Calculated properties

Task: estimate the PBEsol on HSE06 geometries result for Nb on Al's site in α-Al2O3 (space group R-3c) (charge -1, spin 3/2, about C3 symmetry, nucleus: Al with 6 O at 1.79 to 2.01 Å, 3.24 Å from the atom with the most spin, mean of 3 alike).
Answer: ²⁷Al quadrupolar coupling constant -5.08 MHz and ∫(ρ↑ − ρ↓) dV over the atom's Voronoi cell 0.008 electrons

Task: estimate the r2SCAN on HSE06 geometries result for Y on Al's site next to a vacancy of N in wurtzite AlN (space group P63mc) (charge +2, spin 1/2, about Cs symmetry, nucleus: Al with 4 N at 1.86 to 1.91 Å, 2.92 Å from the atom with the most spin, mean of 2 alike).
Answer: ²⁷Al quadrupolar coupling constant -3.77 MHz and ∫(ρ↑ − ρ↓) dV over the atom's Voronoi cell 0.004 electrons

Task: estimate the DD-PBE0 on HSE06 geometries result for the (Si<sub>Hf</sub>–Al<sub>Si</sub>) defect complex in hafnon (HfSiO<sub>4</sub>) (charge -2, spin 1/2, about C1 symmetry, nucleus: Al with 4 O at 1.72 to 1.75 Å, part of the defect, 3.34 Å from the atom with the most spin).
Answer: ²⁷Al quadrupolar coupling constant -9.34 MHz and ∫(ρ↑ − ρ↓) dV over the atom's Voronoi cell 0.002 electrons